1. Hg4SSe2Te (#115): PET-MAD-S 1.6 (machine-learned potential) lowest Γ-point phonon frequency excluding acoustic modes (imaginary reported as negative) 16.85 cm⁻¹
2. Cs4TlBr5 (#79): r2SCAN meta-GGA (remark: without LO-TO splitting) highest phonon wavenumber at q = 0 (without LO–TO splitting) 86 cm⁻¹
3. TiNiCu2 (#129): HSE06 hybrid DFT formation enthalpy -0.16 eV atom⁻¹
4. In2SMoO8 (#65): r2SCAN meta-GGA (remark: without LO-TO splitting) highest phonon wavenumber at q = 0 (without LO–TO splitting) 832 cm⁻¹
5. Rb2AuCuSe2 (#12), +2% uniaxial strain along [001]: HISS calculated band gap Eg 2.69 eV
6. Al2Cl2I3Br (P1): vdW-DF3-opt1 volume per atom 30.0 Å3/atom
7. SnSi4C2Ge3 (#44): HSE06 hybrid DFT volume per atom 17.2 Å3/atom
8. monoclinic cobalt diarsenide: B1WC (remark: doubtful) calculated minimum direct energy gap 0.893 eV; vs measured: band gap = 0.35 eV (thermal gap, approximate)